DFT results

crystal; theory; remark; log10 of the backward rate constant in s⁻¹ (300 °C, per site at unit coverages)
the reaction AlH3* + CuCl* → AlH3Cl* + Cu* on Al-terminated θ-CuAl2(001); harmonic transition-state theory on RPBE//rev-vdW-DF2; "the surface itself rearranges; the saddle is only one stage's, and another may be higher; DFT didn't follow the whole path"; 9.8